- Al(111)/AlF3(10−10) interface: r2SCAN+rVV10 (remark: this method failed a lab check: a work of adhesion's change between two substrates) work of separation 0.16 J/m2, work of adhesion (capped at twice the metal surface energy) 0.16 J/m2, angle of contact 148 deg